{"compound": "SiHCl₂* on CoSi₂(111) (Si-terminated) with 5.4 Co per nm² pre-adsorbed", "system": "1.12 nm² cell", "method": "optB88-vdW//rev-vdW-DF2", "remark": "the same calculation in rev-vdW-DF2 missed its lab check on clean surfaces", "E_form (ref. HCl(g), SiH₄(g), H₂(g)) [eV]": -3.69, "adsorption energy penalty vs. the clean surface (positive = weaker binding) [eV]": -1.04}
{"compound": "quartz (SiO₂)", "space_group": "P3₂21", "system": "pair made of Ge incorporated on the Si sublattice and a H interstitial, net spin 0 μB at charge +1 and 1 μB at charge 0", "method": "HISS", "remark": "it has rearranged away from the named sites; one charge is never the lowest (negative U); one vibration describes it poorly; such values missed their lab check", "Huang–Rhys factor S for relaxation in charge state +1 from the geometry of charge state 0": 90, "ħω_eff, charge state q = +1, along the +1/0 configuration coordinate [meV]": 36, "Huang–Rhys factor S for relaxation in charge state 0 from the geometry of charge state +1": 84, "ħω_eff, charge state q = 0, along the +1/0 configuration coordinate [meV]": 30, "emission bandwidth at 0 K for hole capture by a center of charge 0 [eV]": 0.59}
{"compound": "self-supporting (101)-cut sheet of tetragonal anatase (I41/amd) TiO₂ made up of 6 layers of cations", "system": "2×1 cell, bare, doped with 1 Zr for Ti per 39 Å² cell, dopants in the outermost cation layer", "method": "r2SCAN on r2SCAN+rVV10 geometries", "remark": "the same calculation in r2SCAN+rVV10 missed its lab check", "segregation energy from the film's middle (negative if favorable) [eV per Zr]": -0.107}
{"compound": "Co at the coincidence boundary between Mo (110) and Ru (0001)", "system": "most stable site, one solute atom per 1.05 nm², matched at 15:16 surface cells, rotated by 24.7°, Ru strained by 3% and 0.9%", "method": "DFT-r2SCAN", "remark": "an idealized interface, with no sites tried inside the Ru", "distance from the Co solute to the nearest Ru atom [Å]": 2.46, "distance from the Co solute to the nearest Mo atom [Å]": 2.57, "Bader partial charge of the Co impurity atom [e]": -0.26, "m_Hirshfeld of the Co solute [Bohr magnetons]": 1.73, "Co solute Voronoi volume [Å^3]": 15.1}
{"compound": "a-InZnO (In:Zn = 5:1)", "system": "O atom (bonded to 4 In; to 3 In without the defect; 3.26 Å from the defect) at an O vacancy (charge +2; the missing O was bonded to 3 In and 1 Zn; nearest metals Zn at 2.1 Å, In at 2.4 Å, In at 2.5 Å, In at 2.6 Å and In at 3.1 Å)", "method": "DFT-r2SCAN", "remark": "such values missed their lab check; a learned potential made the glass", "¹⁷O quadrupolar coupling constant C_Q [MHz]": 3.14, "EFG asymmetry parameter η": 0.56}
{"compound": "CH₃CH(CH₃)NH₂ adsorbed on the Al-terminated NiAl(100) surface", "method": "rev-vdW-DF2", "remark": "this method missed its lab check on binding energies", "Gibbs free energy change on adsorption (harmonic) at 200 °C and 10 Pa [eV]": -0.22, "Gibbs free energy change on adsorption (harmonic) at 300 °C and 10 Pa [eV]": 0.04, "Gibbs free energy change on adsorption (harmonic) at 400 °C and 10 Pa [eV]": 0.29}
{"compound": "β-ZrF₄ (100) surface", "system": "ligand transfer F* + CCl4 → Cl* + CFCl3, which hands Cl to a top Zr atom (originally bonded to 6 F), 1.54 nm² cell", "method": "ωB97M-V//r2SCAN+rVV10", "remark": "r2SCAN+rVV10 missed its lab check on barriers", "activation energy from the adsorbed state [eV]": 0.73, "E_TS relative to the separated reactants [eV]": 0.19, "backward barrier from the adsorbed product state [eV]": 0.33}
{"compound": "H-covered Ru(0001) (θ = 1 ML, fcc sites)", "system": "N atom (bonded to 2 C and Si; N-C 1.48 Å, N-Si 1.77 Å) of intact adsorbed SiH2(NEt2)2, coverage 0.63 per nm²", "method": "r2SCAN ΔSCF on r2SCAN+rVV10 geometries", "remark": "not checked against measurements; at best metastable, as a reacted form is lower", "core-level N 1s binding-energy shift (relative to N bonded to 2 C and Si in gaseous SiH2(NEt2)2, after adding the adsorbate-free surface's work function) [eV]": -0.45, "initial-state part of the N 1s shift (relative to N bonded to 2 C and Si in gaseous SiH2(NEt2)2, after adding the adsorbate-free surface's work function) [eV]": 2.04, "final-state (screening) part of the N 1s shift (relative to N bonded to 2 C and Si in gaseous SiH2(NEt2)2, after adding the adsorbate-free surface's work function) [eV]": -2.49}
{"compound": "a-InGaZnO (In:Ga:Zn = 2:3:1)", "system": "O atom (neighbours Ga at 1.91 Å (which has 4 O), In at 2.14 Å (5 O), In at 2.38 Å (6 O), In at 2.39 Å (6 O)), defect-free, quenched sample 5, 1 eV broadening, energy scale calibrated to ZnO's measured peak", "method": "LAK with a full core hole on r2SCAN geometries", "remark": "such values missed their lab check; a learned potential made the glass", "leading-edge position of the O K-edge XAS at σ_abs = 0.25 Mb [eV]": 531.74, "O K-edge XAS centroid (528–548 eV) [eV]": 538.28, "oxygen K-edge absorption peak energy (1st of 3 peaks) [eV]": 533.2, "E_peak (O K-edge XAS, 2nd of 3 peaks) [eV]": 539.3, "O K-edge absorption peak energy (3rd of 3 peaks) [eV]": 541.6}
{"compound": "c-Si", "system": "pair made of substitutional Au and substitutional Ge, charge +1, spin 1, about Cs symmetry, nucleus: Si with 3 Si at 2.34 to 2.36 Å and 1 Au at 2.43 Å, 2.43 Å from the atom with the most spin", "method": "PBEsol on HSE06 geometries", "remark": "the ground state is unsure; the isotropic part lacks core polarization", "²⁹Si isotropic hyperfine coupling constant [MHz]": -34.3, "²⁹Si anisotropic HFCC A_aniso (A∥ = A_iso + 2A_aniso) [MHz]": -12.7}
{"compound": "2H-MoS₂", "space_group": "P6₃/mmc", "system": "pair made of F incorporated on the S sublattice and Ti incorporated on the Mo sublattice, 2H polytype, at the measured lattice, charge -1, atom: F with 1 Ti at 2.17 Å, 2 Mo at 2.20 Å and 1 S at 2.77 Å, part of the defect", "method": "HSE06 ΔSCF on r2SCAN geometries", "remark": "such values missed their lab check, which had only other elements", "F 1s XPS chemical shift vs. F on the S site (q = -1) [eV]": 1.63}
{"compound": "SiO₂/4H-SiC(11̄00)", "system": "Si atom (bonded to 3 C at 1.83 to 1.88 Å and 1 Si at 2.25 Å; bonded to the added Si; 1.3 Å into the 4H-SiC from the interface) at Si on C's site (charge 0; 0.2 Å into the amorphous SiO2 from the interface) in a stack", "method": "HSE06 ΔSCF", "remark": "atoms' shifts narrowly missed their lab check; one small model of the interface; the frozen core made Si's shifts 12% too large in test molecules", "change in the same atom's Si 2p binding energy on introducing the defect [eV]": -0.56}